Simulation summary

Within r²SCAN+rVV10, BeGeN2 (Pna21) is found to have a total magnetic moment per atom of 0.0 μB per atom.

Hf<sub>2</sub>TaC<sub>2</sub> (C2/c, No. 15) was studied in DFT-PBEsol, where its total magnetic moment per atom equals 0.0 μB per atom.

Within DFT (r2SCAN), SrCu<sub>2</sub>Zn<sub>3</sub> (Cmcm, No. 63) is found to have a total magnetic moment per atom of 0.0 μB per atom.

Within DFT (r2SCAN), Sc3TcGa2 intermetallic (Cmmm) is found to have a total magnetic moment per atom of 0.0 μB per atom.

Nb<sub>3</sub>Ge (P4<sub>2</sub>/n, No. 86) was studied in DFT (r2SCAN), where its total magnetic moment per atom equals 0.0 μB per atom.

Ba<sub>7</sub>Nb<sub>4</sub>MoO<sub>20</sub> (P3m1, No. 156) was studied in DFT (r2SCAN), where its total magnetic moment per atom equals 0.0 μB per atom.

Within DFT (r2SCAN), Ge2SiS6 (Ibam) is found to have a total magnetic moment per atom of 0.0 μB per atom.

Within DFT (r2SCAN), Au<sub>2</sub>In<sub>2</sub>TeS<sub>3</sub> (C2, No. 5) is found to have a total magnetic moment per atom of 0.0 μB per atom.

Ca<sub>3</sub>Ni<sub>6</sub>SiB<sub>2</sub> (R-3m, No. 166) was studied in DFT (r2SCAN), where its total magnetic moment per atom equals 0.0 μB per atom.

Na<sub>4</sub>SiO<sub>4</sub> (P-1, No. 2) was studied in DFT (r2SCAN), where its total magnetic moment per atom equals 0.0 μB per atom.

Within DFT-PBEsol, Zr5CrSb2 (I4/mcm) is found to have a total magnetic moment per atom of 0.0 μB per atom.

Within r²SCAN+rVV10, Ag<sub>3</sub>SbTe<sub>2</sub>S<sub>2</sub> (C2, No. 5) is found to have a total magnetic moment per atom of 0.0 μB per atom.

Sc<sub>8</sub>CN<sub>3</sub> (R-3m, No. 166) was studied in r²SCAN+rVV10, where its total magnetic moment per atom equals 0.0 μB per atom.

LaPTe4 (P-1) was studied in rev-vdW-DF2, where its total magnetic moment per atom equals 0.0 μB per atom.

Within r²SCAN+rVV10, TiGeTe6 (C2/m) is found to have a total magnetic moment per atom of 0.0 μB per atom.

Sc<sub>6</sub>Ga<sub>2</sub>N (Fm-3m, No. 225) was studied in DFT (r2SCAN) (remark: the magnetic order is undecided), where its total magnetic moment per atom equals 0.1 μB per atom.